DFT results

formula & case & theory & remark & oxygen-17 quadrupolar coupling C_Q [MHz] \\
\hline
InGaZnO$_4$ (amorphous) & O atom (bonded to 2 In, 1 Ga and 1 Zn; 3.47 Å from the defect) at an O vacancy (charge 0; the missing O was bonded to 2 In and 1 Zn; nearest metals Zn at 1.7 Å, In at 1.8 Å, In at 2.2 Å, Zn at 2.7 Å and Zn at 3.1 Å) & HSE06 on r2SCAN geometries & such values missed their lab check; a learned potential made the glass & -3.10 \\